| formula | space group | case | method | remark | result | experimental value |
|---|---|---|---|---|---|---|
| SnZnO$_{2}$ | No. 99 | - | PBE | - | density of states within about 0.4 eV of the Fermi level 0.103 states/eV per atom | - |
| Ru4IrCu3Al6 | Amm2 | +1.5% biaxial strain in the (001) plane | vdW-DF | - | density of states within about 0.4 eV of the Fermi level 0.500 states/eV per atom | - |
| Hf$_{8}$CN$_{3}$ | No. 21 | at 4 GPa | PBE | - | density of states within about 0.4 eV of the Fermi level 0.392 states/eV per atom | - |
| α-Ti$_{3}$C$_{2}$Si | - | +0.8% biaxial strain in the (0001) plane | r2SCAN | - | density of states within about 0.4 eV of the Fermi level 0.295 states/eV per atom | - |
| VSnTe$_{4}$ | No. 156 | spins alternating (10-10) planes | PBE+D3(BJ) | - | density of states within about 0.4 eV of the Fermi level 0.804 states/eV per atom; largest spin moment on one atom 1.605 μB; energy relative to the ferromagnetic start 59.47 meV per V atom | - |
| Sn$_{2}$GeSi | No. 6 | +2.4% shear strain between [010] and [100] | PBE | - | density of states within about 0.4 eV of the Fermi level 0.096 states/eV per atom; energy relative to the unstrained cell 1.628 meV/atom; shear stress 0.762 GPa | - |
| Ir8Ge3Si | Pmm2 | - | revTPSS | - | density of states within about 0.4 eV of the Fermi level 0.472 states/eV per atom | - |
| Ir$_{5}$Sn$_{7}$ | No. 107 | +3% uniaxial strain along [001] | LDA | doubtful | density of states within about 0.4 eV of the Fermi level 0.383 states/eV per atom | - |
| RuCoIr$_{2}$Si$_{8}$ | No. 10 | on the lattice of RuCoNi2Si8 | PBEsol | - | density of states within about 0.4 eV of the Fermi level 0.387 states/eV per atom | - |
| CaMg | No. 166 | C2/m order | PBEsol | - | density of states within about 0.4 eV of the Fermi level 0.944 states/eV per atom | - |
| NbTi5O12 | C2/m | -2.4% biaxial strain in the (001) plane | rVV10 | doubtful: the average over energy may be far from the value at the Fermi level itself, and can even change the other way | density of states within about 0.4 eV of the Fermi level 0.278 states/eV per atom | - |
| HfZr2NbO8 | Pmm2 | - | PBE | doubtful | density of states within about 0.4 eV of the Fermi level 0.260 states/eV per atom | - |
| W3Mo2Si10 | C2/m | - | PBE | - | density of states within about 0.4 eV of the Fermi level 0.125 states/eV per atom | - |
| FeTe | Cmme | -1.2% biaxial strain in the (001) plane | LDA | - | density of states within about 0.4 eV of the Fermi level 0.837 states/eV per atom; largest spin moment on one atom 1.768 μB | unstrained FeTe (P4/nmm): ordered moment 2 μB (for Fe) |
| Fe | No. 139 | +1.6% biaxial strain in the (001) plane | PBE | - | density of states within about 0.4 eV of the Fermi level 1.393 states/eV per atom; highest zone-centre vibration of the computed cell 259.1 cm⁻¹; largest spin moment on one atom 1.590 μB; energy relative to the unstrained cell 8.101 meV/atom; mean in-plane stress, positive in tension 7.180 GPa | unstrained Fe (fcc, Fm-3m): ordered moment 0.7 μB (for Fe, metastable fcc phase) |
| YNi$_{4}$B | No. 191 | +2.4% biaxial strain in the (10-10) plane | r2SCAN | - | density of states within about 0.4 eV of the Fermi level 0.580 states/eV per atom; energy relative to the unstrained cell 13.47 meV/atom; mean in-plane stress, positive in tension 7.086 GPa | - |
| Ti3MoSe8 | P-6m2 | - | GFN1-xTB (tight binding) | doubtful: it relaxed to a cell whose proportions differ from the given one's by over 8% | density of states within about 0.4 eV of the Fermi level 0.827 states/eV per atom | - |
| GeSi3C3Sn | Pm | - | TPSS | - | density of states within about 0.4 eV of the Fermi level 0.082 states/eV per atom | - |
| Co2Si | Pnma | no spin | RPBE | - | density of states within about 0.4 eV of the Fermi level 1.026 states/eV per atom | - |
| Sn3As4 | P63/m | - | PBE+D3(BJ) | - | density of states within about 0.4 eV of the Fermi level 0.288 states/eV per atom | - |
| HfW$_{2}$TiO$_{8}$ | No. 65 | +1% uniaxial strain along [001], other dimensions held | PBEsol | - | density of states within about 0.4 eV of the Fermi level 0.414 states/eV per atom; energy relative to the unstrained cell 1.409 meV/atom; uniaxial stress, positive in tension 4.470 GPa | - |
| W$_{3}$NbS$_{7}$Se | No. 156 | - | LDA | - | density of states within about 0.4 eV of the Fermi level 0.195 states/eV per atom | - |
| WRu | No. 227 | - | PBEsol | - | density of states within about 0.4 eV of the Fermi level 0.796 states/eV per atom; energy relative to the R-3m order -10.99 meV/atom | - |
| Ni$_{9}$Al$_{3}$C | No. 123 | - | PBE | - | density of states within about 0.4 eV of the Fermi level 0.641 states/eV per atom | - |